Calculated properties

r2SCAN meta-GGA run on Al₅AuSc₆ (#65) finished: reflectivity at 450 nm = 51 %, reflectivity at 550 nm = 56 %, reflectivity at 633 nm = 58 %, reflectivity at 650 nm = 58 %
r2SCAN meta-GGA run on Y2Zn3Ga2 (C2/m) finished: reflectivity at 450 nm = 52 %, reflectivity at 550 nm = 52 %, reflectivity at 633 nm = 53 %, reflectivity at 650 nm = 53 %
r2SCAN meta-GGA run on CuNiScY (#38) finished: reflectivity at 450 nm = 49 %, reflectivity at 550 nm = 53 %, reflectivity at 633 nm = 58 %, reflectivity at 650 nm = 58 %
r2SCAN meta-GGA run on In₂RuSc (#63) finished: reflectivity at 450 nm = 53 %, reflectivity at 550 nm = 53 %, reflectivity at 633 nm = 52 %, reflectivity at 650 nm = 52 %
r2SCAN meta-GGA run on Sr2Pd4AgSn3 (P-4m2) finished: reflectivity at 450 nm = 45 %, reflectivity at 550 nm = 57 %, reflectivity at 633 nm = 67 %, reflectivity at 650 nm = 68 %
r2SCAN meta-GGA run on ordered ZrTe₀.₅Se₀.₅ (#99) finished: reflectivity at 450 nm = 41 %, reflectivity at 550 nm = 47 %, reflectivity at 633 nm = 48 %, reflectivity at 650 nm = 47 %
r2SCAN meta-GGA run on Sc6SbAs2S3 (C2/m) finished: reflectivity at 450 nm = 35 %, reflectivity at 550 nm = 31 %, reflectivity at 633 nm = 31 %, reflectivity at 650 nm = 30 %
r2SCAN meta-GGA run on Sn₂Pd₉Ca (#123) finished: reflectivity at 450 nm = 60 %, reflectivity at 550 nm = 61 %, reflectivity at 633 nm = 64 %, reflectivity at 650 nm = 64 %
r2SCAN meta-GGA run on Ru₂Sm₃Ge₄ (#12) finished: reflectivity at 450 nm = 44 %, reflectivity at 550 nm = 45 %, reflectivity at 633 nm = 47 %, reflectivity at 650 nm = 47 %
r2SCAN meta-GGA run on Zn₅CuY₂ (#63) finished: reflectivity at 450 nm = 46 %, reflectivity at 550 nm = 64 %, reflectivity at 633 nm = 70 %, reflectivity at 650 nm = 71 %
r2SCAN meta-GGA run on TmRh3B (Pm-3m) finished: reflectivity at 450 nm = 63 %, reflectivity at 550 nm = 53 %, reflectivity at 633 nm = 54 %, reflectivity at 650 nm = 54 %
r2SCAN meta-GGA run on Nb₈K₃O₂₁ (#193) finished: reflectivity at 450 nm = 17 %, reflectivity at 550 nm = 14 %, reflectivity at 633 nm = 13 %, reflectivity at 650 nm = 13 %
r2SCAN meta-GGA run on NiMg₂ (#139) finished: reflectivity at 450 nm = 59 %, reflectivity at 550 nm = 58 %, reflectivity at 633 nm = 56 %, reflectivity at 650 nm = 56 %
r2SCAN meta-GGA run on GaPd₄Sr₂Ge₃ (#115) finished: reflectivity at 450 nm = 51 %, reflectivity at 550 nm = 69 %, reflectivity at 633 nm = 73 %, reflectivity at 650 nm = 73 %
r2SCAN meta-GGA run on Y2MgRh2 (Immm) finished: reflectivity at 450 nm = 47 %, reflectivity at 550 nm = 47 %, reflectivity at 633 nm = 51 %, reflectivity at 650 nm = 51 %
r2SCAN meta-GGA run on Au₅Cu₂Si (#63) finished: reflectivity at 450 nm = 56 %, reflectivity at 550 nm = 65 %, reflectivity at 633 nm = 72 %, reflectivity at 650 nm = 73 %